DFT results

Formula, Space group, Case, Theory, Remark, Result
4H-silicon carbide, -, "nearest-neighbor Mg_Si–F_i pair, 4H polytype, charge +1, spin 1, on the quasi-cubic site of Si, about Cs symmetry, nucleus: C with 4 Si at 1.88 to 1.90 Å, 2.82 Å from the atom with the most spin, mean of 2 alike", r²SCAN on HSE06 geometries, -, Voronoi atomic spin population ρ 0.060 electrons
wurtzite GaN, P63mc, "Re on Ga's site, charge +2, spin 1, about C3v symmetry, nucleus: Re with 4 N at 1.91 to 1.94 Å, part of the defect and with the most spin", DD-PBE0 on HSE06 geometries, -, Voronoi atomic spin population ρ 1.345 electrons
zinc-blende gallium arsenide, #216, "nearest-neighbor N_As–Se_As pair, charge 0, spin 1/2, about Cs symmetry, nucleus: Ga with 1 N at 2.04 Å, 2 As at 2.50 Å and 1 Se at 2.70 Å, with the most spin", DD-PBE0 on HSE06 geometries, this charge is never the stable one; the cell is far too small for this state, Voronoi atomic spin population ρ 0.080 electrons
α-alumina, -, "nearest-neighbor Hf_Al–Y_Al pair, charge 0, spin 1/2, about C3 symmetry, nucleus: Hf with 6 O at 2.04 to 2.14 Å, part of the defect and with the most spin", PBEsol on HSE06 geometries, -, Voronoi atomic spin population ρ 0.462 electrons
diamond cubic silicon, #227, "nearest-neighbor Se_Si–Cl_i pair, charge 0, spin 1/2, about Cs symmetry, nucleus: Si with 1 Cl at 2.06 Å and 3 Si at 2.32 to 2.33 Å, 4.76 Å from the atom with the most spin", HSE06, probably depends on the cell's size; sensitive to the k-mesh, Voronoi atomic spin population ρ 0.016 electrons; atomic s spin population ρ_s (PAW sphere) 0.002 electrons; PAW-sphere p spin population of the atom 0.001 electrons; d-orbital spin population in the atom's PAW sphere 0.001 electrons
HfZrO4, Pc, "F on O's site next to Y on Zr's site, polar orthorhombic phase, Hf and Zr in alternate (001) planes, charge -1, spin 1/2, on the O site with 1 Hf and 2 Zr at a mean 2.11 Å, about C1 symmetry, nucleus: Hf with 7 O at 2.06 to 2.23 Å, 3.39 Å from the atom with the most spin", DD-PBE0 on HSE06 geometries, this charge is never the stable one, Voronoi atomic spin population ρ 0.020 electrons
monoclinic HfO2, P21/c, "C on O's site next to Ta on Hf's site, charge -2, spin 1/2, on the O site with 4 Hf at a mean 2.20 Å, about C1 symmetry, nucleus: Hf with 6 O at 2.08 to 2.30 Å and 1 C at 2.15 Å, 3.9 Å from the atom with the most spin", PBEsol on HSE06 geometries, -, Voronoi atomic spin population ρ 0.040 electrons
HfSiO4, I41/amd, "Al on Si's site next to La on Hf's site, charge -1, spin 1/2, about C1 symmetry, nucleus: Si with 4 O at 1.62 to 1.64 Å, 2.95 Å from the atom with the most spin", r²SCAN on HSE06 geometries, -, Voronoi atomic spin population ρ -0.002 electrons
monoclinic zirconia, -, "nearest-neighbor Nb_Zr–F_i pair, charge -1, spin 1/2, about C1 symmetry, nucleus: Nb with 7 O at 1.97 to 2.39 Å, part of the defect and with the most spin", PBEsol on HSE06 geometries, -, Voronoi atomic spin population ρ 0.663 electrons
β-silicon nitride, #176, "nearest-neighbor Hf_Si–P_Si pair, charge 0, spin 1/2, about C1 symmetry, nucleus: Si with 4 N at 1.73 to 1.74 Å, 4.61 Å from the atom with the most spin", HSE06, this charge is never the stable one, Voronoi atomic spin population ρ 0.020 electrons; atomic s spin population ρ_s (PAW sphere) 0.007 electrons; PAW-sphere p spin population of the atom 0.010 electrons; d-orbital spin population in the atom's PAW sphere 0.002 electrons
cubic gallium phosphide, -, "point defect Li_Ga, charge -1, spin 1/2, about C3v symmetry, nucleus: Ga with 4 P at 2.31 to 2.38 Å, 4.6 Å from the atom with the most spin, mean of 6 alike", r²SCAN on HSE06 geometries, -, Voronoi atomic spin population ρ 0.000 electrons
rutile tin dioxide, #136, "point defect Hg_Sn, charge -1, spin 1/2, about C2h symmetry, nucleus: Sn with 6 O at 2.05 to 2.07 Å, 6.73 Å from the atom with the most spin, mean of 2 alike", HSE06, -, Voronoi atomic spin population ρ 0.001 electrons; PAW-sphere p spin population of the atom 0.001 electrons; d-orbital spin population in the atom's PAW sphere 0.001 electrons
α-quartz SiO2, P3221, "Ga on Si's site next to interstitial Cu, charge +1, spin 1/2, about C1 symmetry, nucleus: Ga with 4 O at 1.74 to 1.91 Å, part of the defect, 2.8 Å from the atom with the most spin", PBEsol on HSE06 geometries, -, Voronoi atomic spin population ρ -0.001 electrons
zinc-blende Si0.5Ge0.5, -, "point defect Re_Si, an ordered alloy, charge +1, spin 1, about Td symmetry, nucleus: Si with 4 Ge at 2.40 Å, 7.85 Å from the atom with the most spin, mean of 12 alike", DD-PBE0 on HSE06 geometries, -, Voronoi atomic spin population ρ 0.002 electrons
rutile titanium dioxide, -, "point defect Y_Ti, charge 0, spin 1/2, about C1 symmetry, nucleus: O with 3 Ti at 1.95 to 1.99 Å, 2.73 Å from the atom with the most spin", r²SCAN on HSE06 geometries, -, Voronoi atomic spin population ρ 0.035 electrons
C, Fd-3m, "Co on C's site, charge -2, spin 3/2, about Td symmetry, nucleus: Co with 4 C at 1.78 Å, part of the defect and with the most spin", HSE06, -, Voronoi atomic spin population ρ 2.023 electrons; atomic s spin population ρ_s (PAW sphere) 0.009 electrons; PAW-sphere p spin population of the atom 0.296 electrons; d-orbital spin population in the atom's PAW sphere 1.705 electrons